Simulation summary

HSE06 hybrid DFT gives LuGaO3 [R3c] a computed band gap of 5.3 eV.
HSE06 hybrid DFT gives TlLaF6 [P2_1/m, no. 11] a computed band gap of 4.9 eV.
an optimally tuned hybrid with spin-orbit coupling gives TlTaKrCl6 [F-43m, no. 216] a computed band gap of 5.2 eV.
DFT (PBE) predicts that Cs4NaInTe4 [I222, no. 23] has a computed band gap of 1.7 eV.
DD-r2SCANH gives Na2H2F3(HF2) [Cm, no. 8] a computed band gap of 14.0 eV.
HSE06 hybrid DFT predicts that thallium(I) hexafluoroantimonate [Fm-3m, no. 225] has a computed band gap of 5.5 eV.
HSE06 hybrid DFT gives Li2BaAs2 [I4/mmm] a computed band gap of 0.6 eV.
DD-r2SCANH with spin-orbit coupling predicts that Th(SO4)2 [I-4m2, no. 119] has a computed band gap of 9.3 eV.
r2SCANh gives LiZnAl3P4 [P-4m2, no. 115] a computed band gap of 2.0 eV.
HSE06 hybrid DFT gives MgAuCl3 [Pnma] a computed band gap of 4.1 eV.
HSE06 hybrid DFT gives Cd2InGe2N5 [C2221] a computed band gap of 1.6 eV.
r2SCAN+rVV10 predicts that Tl2PbO2 [Pna2_1, no. 33] has a computed band gap of 1.2 eV.
HSE06 hybrid DFT gives CuCd2InS4 [I-42m] a computed band gap of 1.5 eV.
HSE06 hybrid DFT gives CsLi3Te2 [C2/m] a computed band gap of 3.4 eV.
an optimally tuned hybrid with spin-orbit coupling gives Pb3GeO5 [P1, no. 1] a computed band gap of 3.5 eV.
r2SCAN meta-GGA predicts that Zr3Co3Ge3H2 [P-62m, no. 189] has a computed band gap of 0.0 eV.